| crystal | space group | theory | energy separation ΔE to the next valence band [eV] |
|---|---|---|---|
| orthorhombic KNa₂YSi₆O₁₅ | Imma | r2SCAN | 0.00 |